AgF, sheet, +1% biaxial strain in its plane by LAK -> electron affinity 4.84 eV
HfZrTi2Se8, sheet, +1% uniaxial strain in its plane, at right angles to a shortest lattice vector, other dimensions held by hybrid DFT (HSE06) -> electron affinity 5.17 eV